Calculated properties

compound & space group & case & method & result & experimental value \\
\hline
LiTl₂SrI₅ (lithium thallium strontium iodide) & Cmc2₁ & - & r²SCAN+rVV10 & average Bader volume of Li 4.1 Å³; average Bader volume of Tl 33.1 Å³; average Bader volume of Sr 20.3 Å³; average Bader volume of I 50.9 Å³ & - \\
SrZnVF6 & P312 & - & HSE06 hybrid DFT & calculated band-gap energy 2.89 eV & - \\
Pt₆Zn₅Al intermetallic & Immm & - & r2SCAN meta-GGA & density of states at the Fermi level 0.18 per eV per atom & - \\
Ti4NiGaN2 & P-6m2 & - & r2SCAN meta-GGA & elastic constant C11 316 GPa; elastic constant C12 126 GPa; elastic constant C13 106 GPa; elastic constant C33 334 GPa; elastic constant C44 77.8 GPa & - \\
Rb₄YbI₆ (rubidium ytterbium iodide) & R3̄c & - & HSE06 hybrid DFT & calculated minimum direct energy gap 3.14 eV; calculated band gap including spin-orbit coupling 2.50 eV; calculated minimum vertical band gap in the presence of SOC 2.50 eV & - \\
InAsO₄ (indium arsenate) & Cmcm & - & r²SCAN shifted to the HSE06 gap & long-wavelength index of refraction 1.81; electronic dielectric constant 3.27; n(589 nm) 1.84; Δn (long-wavelength limit) 0.054; optical anisotropy Δn (589 nm) 0.051; Abbe number 39 & - \\
Li2S & Pnma & - & r2SCAN meta-GGA & elastic constant C11 94.3 GPa; elastic constant C12 13.2 GPa; elastic constant C13 19.3 GPa; elastic constant C22 89.6 GPa; elastic constant C23 19.3 GPa; elastic constant C33 86.7 GPa & - \\
C₄H₄BrN₂O₃Rb & P2₁/c & - & r²SCAN+rVV10 & dE_g/dP -13.4 meV/GPa; calculated volumetric deformation potential of the energy gap 0.21 eV; calculated aV (lowest direct gap) 0.13 eV; bulk modulus under hydrostatic loading 15.3 GPa & - \\
Nb₅Ir₄Au intermetallic & P4/mmm & - & r2SCAN meta-GGA & unscreened Drude plasma energy 6.23 eV; minimum unscreened plasma energy over polarizations 4.80 eV; lowest plasmon energy 13.22 eV; solar absorptance αs (opaque) 36 %; VLT (10 nm film) 15 %; bandwidth of hyperbolic dispersion 0.00 eV & - \\
Pd8GaTe2 & C2/m & - & r2SCAN meta-GGA & ε1 at 633 nm -2.6; imaginary part of the relative permittivity at 633 nm 18 & - \\
AgAuBi intermetallic & F4̄3m & - & r2SCAN meta-GGA & reflectance at 450 nm 65 %; reflectance at 550 nm 53 %; reflectance at 633 nm 38 %; reflectance at 650 nm 35 % & - \\
Mn₃Fe₂V(PO₄)₆ & P1 & - & r²SCAN+U & ratio of bulk to shear moduli (K/G) 2.49; longitudinal elastic wave velocity (vl) 7.81 km s⁻¹; transverse elastic wave velocity vt 3.99 km s⁻¹; average acoustic velocity 4.47 km s⁻¹; Debye temperature 582 K; minimum lattice thermal conductivity κ_min 1.7 W m⁻¹ K⁻¹ & - \\
NiNpF₆ (nickel neptunium fluoride) & Fm3̄m & - & r²SCAN+U & first-neighbor distance r(Ni–F) 1.99 angstrom; first-neighbor distance r(Np–F) 2.17 angstrom & - \\
C₂₄H₃₆F₃NO₂ & P1 & - & r²SCAN+rVV10 & elastic constant C45 1.5 GPa; elastic constant C46 -0.9 GPa; elastic constant C56 -1.6 GPa & - \\
CsKRhCl6 & P312 & - & r²SCAN+rVV10 shifted to the HSE06 gap & long-wavelength index of refraction 1.83; electronic dielectric constant 3.35; n(589 nm) 2.15; Δn (long-wavelength limit) 0.020; optical anisotropy Δn (589 nm) 0.436; E_onset (direct absorption, α = 1/μm) 1.64 eV & - \\
Ra₂SmBiO₆ (radium samarium bismuth oxide) & Fm3̄m & - & r2SCAN meta-GGA & m*_DOS (electrons) 0.90 m_e; electron effective density of states (Nc) at 300 K 2.1e+19 per cm³; CB1–CB2 separation 2.87 eV; effective mass (holes) 2.5 m_e; hole density-of-states effective mass 10 m_e; effective valence band density of states (300 K) 8.2e+20 per cm³ & - \\
LaAgGa intermetallic & C2/m & - & r2SCAN meta-GGA & elastic constant C46 4.1 GPa & - \\
FrCuF₃ (francium copper fluoride) & I4/mcm & - & r2SCAN meta-GGA & effective mass of electrons in the (001) plane 9.7 m_e; c-axis electron effective mass 1.8 m_e & - \\
AgSe6Cl2 & P-1 & - & HSE06 hybrid DFT & highest Ag on-site moment magnitude within atom-centered spheres 0.27 μB; highest Se on-site moment magnitude within atom-centered spheres 0.11 μB; highest Cl on-site moment magnitude within atom-centered spheres 0.10 μB & - \\
Sr₂CdBiSb (strontium cadmium bismuth antimonide) & Cmc2₁ & - & r²SCAN+rVV10 & valence-band separation Ev1 − Ev2 0.01 eV & - \\
NiMn₂O₄ (nickel manganite) & P1 & - & r²SCAN+U & volume magnetization μ0M 0.94 T & NiMn2O4 (spinel, Fd-3m): saturation moment per atom 0.25 μB \\
Co₅Ir intermetallic & P6̄2m & - & r2SCAN meta-GGA & volume magnetization μ0M 1.66 T; spin polarization of the density of states at the Fermi level -64 % & - \\
NaSr₂CrF₈ (sodium strontium chromium fluoride) & P2₁/c & - & r²SCAN+U & elastic constant C44 23.7 GPa; elastic constant C55 23.6 GPa; elastic constant C66 39.8 GPa; elastic constant C15 14.3 GPa; elastic constant C25 5.7 GPa; elastic constant C35 -4.8 GPa & - \\
Ti₂IrGa intermetallic & F4̄3m & 193Ir Mössbauer resonance & r2SCAN meta-GGA & Ir isomer shift relative to Ir metal 0.39 mm/s; quadrupole splitting (QS) at the Ir site 0.00 mm/s & - \\